{"compound": "ScMn2Pd9", "space_group": "P4/mmm", "method": "r²SCAN", "Sc 3d PDOS per atom integrated over occupied states": 1.7, "occupied Sc 3d band centre relative to E_F [eV]": -2.68, "Mn 3d PDOS per atom integrated over occupied states": 5.4, "occupied Mn 3d band centre relative to E_F [eV]": -2.95, "Pd 4d PDOS per atom integrated over occupied states": 9.4, "occupied Pd 4d band centre relative to E_F [eV]": -2.71}
{"compound": "tetragonal Ti2CrGa intermetallic", "space_group": "P4/mmm", "method": "r²SCAN", "Ga 4p PDOS per atom integrated over occupied states": 2.6, "occupied Ga 4p band centre relative to E_F [eV]": -2.71}
{"compound": "rhombohedral CuSn2SeS3", "space_group": "R-3m", "method": "r²SCAN", "Cu 3d PDOS per atom integrated over occupied states": 9.7, "occupied Cu 3d band centre relative to E_F [eV]": -2.65, "Sn 5s PDOS per atom integrated over occupied states": 1.4, "occupied Sn 5s band centre relative to E_F [eV]": -7.80, "Sn 5p PDOS per atom integrated over occupied states": 1.9, "Se 4p PDOS per atom integrated over occupied states": 4.5}
{"compound": "orthorhombic Sr2InGeTe5", "space_group": "Cmc21", "method": "r2SCAN+rVV10", "In 5s PDOS per atom integrated over occupied states": 1.1, "occupied In 5s band centre relative to E_F [eV]": -6.13, "In 5p PDOS per atom integrated over occupied states": 1.8, "Ge 4s PDOS per atom integrated over occupied states": 1.8, "occupied Ge 4s band centre relative to E_F [eV]": -7.41, "Ge 4p PDOS per atom integrated over occupied states": 2.2}
{"compound": "orange HgI2", "space_group": "P42/nmc", "method": "r2SCAN+rVV10", "Hg 5d PDOS per atom integrated over occupied states": 10, "DOS-weighted average of E − E_VBM over occupied Hg 5d states [eV]": -6.24, "I 5p PDOS per atom integrated over occupied states": 5.4, "DOS-weighted average of E − E_VBM over occupied I 5p states [eV]": -1.59}
{"compound": "orthorhombic Ba2La3Cu2CmO10", "space_group": "Amm2", "method": "r2SCAN+U", "O 2p PDOS per atom integrated over occupied states": 5.0, "DOS-weighted average of E − E_VBM over occupied O 2p states [eV]": -2.30}
{"compound": "trigonal cesium lutetium scandium sulfide Cs2LuScS4", "space_group": "P-3m1", "method": "r2SCAN+rVV10", "S 3p PDOS per atom integrated over occupied states": 5.0, "DOS-weighted average of E − E_VBM over occupied S 3p states [eV]": -1.68}
{"compound": "Ca2AgZn2", "space_group": "C2/c", "method": "r²SCAN", "Ag 4d PDOS per atom integrated over occupied states": 9.9, "occupied Ag 4d band centre relative to E_F [eV]": -4.98, "Zn 3d PDOS per atom integrated over occupied states": 10, "occupied Zn 3d band centre relative to E_F [eV]": -7.44}
{"compound": "monoclinic C11H8N4", "space_group": "P21/m", "method": "r2SCAN+rVV10", "C 2p PDOS per atom integrated over occupied states": 2.6, "DOS-weighted average of E − E_VBM over occupied C 2p states [eV]": -4.33, "H 1s PDOS per atom integrated over occupied states": 0.7, "DOS-weighted average of E − E_VBM over occupied H 1s states [eV]": -4.62, "N 2p PDOS per atom integrated over occupied states": 3.5, "DOS-weighted average of E − E_VBM over occupied N 2p states [eV]": -2.96}
{"compound": "ScNiCu2", "space_group": "I4/mmm", "method": "r²SCAN", "Sc 3d PDOS per atom integrated over occupied states": 2.1, "occupied Sc 3d band centre relative to E_F [eV]": -2.66, "Ni 3d PDOS per atom integrated over occupied states": 8.9, "occupied Ni 3d band centre relative to E_F [eV]": -1.96, "Cu 3d PDOS per atom integrated over occupied states": 9.7, "occupied Cu 3d band centre relative to E_F [eV]": -3.37}
{"compound": "tetragonal cesium americium oxide Cs2AmO4", "space_group": "I4/mmm", "method": "r²SCAN", "Cs 5p PDOS per atom integrated over occupied states": 5.9, "DOS-weighted average of E − E_VBM over occupied Cs 5p states [eV]": -7.67, "Am 6d PDOS per atom integrated over occupied states": 1.6, "DOS-weighted average of E − E_VBM over occupied Am 6d states [eV]": -3.66, "Am 5f PDOS per atom integrated over occupied states": 5.8, "DOS-weighted average of E − E_VBM over occupied Am 5f states [eV]": -2.12}
{"compound": "monoclinic magnesium iridium silicide Mg3IrSi3", "space_group": "C2/m", "method": "r²SCAN", "Ir 5d PDOS per atom integrated over occupied states": 8.4, "occupied Ir 5d band centre relative to E_F [eV]": -3.49, "Si 3p PDOS per atom integrated over occupied states": 3.5, "occupied Si 3p band centre relative to E_F [eV]": -3.81}
{"compound": "orthorhombic Sr4Cu3Au intermetallic", "space_group": "Pmm2", "method": "r²SCAN", "Cu 3d PDOS per atom integrated over occupied states": 9.9, "occupied Cu 3d band centre relative to E_F [eV]": -2.86, "Au 5d PDOS per atom integrated over occupied states": 9.8, "occupied Au 5d band centre relative to E_F [eV]": -4.93}
{"compound": "monoclinic V3OF11", "space_group": "P21", "method": "r2SCAN+U+rVV10", "V 3d PDOS per atom integrated over occupied states": 2.7, "DOS-weighted average of E − E_VBM over occupied V 3d states [eV]": -4.22, "O 2p PDOS per atom integrated over occupied states": 4.5, "DOS-weighted average of E − E_VBM over occupied O 2p states [eV]": -3.45, "F 2p PDOS per atom integrated over occupied states": 5.5, "DOS-weighted average of E − E_VBM over occupied F 2p states [eV]": -3.90}
{"compound": "cubic barium copper titanium oxide Ba4Cu3TiO9", "space_group": "Pm-3n", "method": "r2SCAN+U", "O 2p PDOS per atom integrated over occupied states": 5.2, "DOS-weighted average of E − E_VBM over occupied O 2p states [eV]": -2.27}
{"compound": "rhombohedral Y8ZnTe4S3", "space_group": "R-3m", "method": "r2SCAN+rVV10", "Te 5p PDOS per atom integrated over occupied states": 4.6, "occupied Te 5p band centre relative to E_F [eV]": -4.07, "S 3p PDOS per atom integrated over occupied states": 4.6, "occupied S 3p band centre relative to E_F [eV]": -5.37}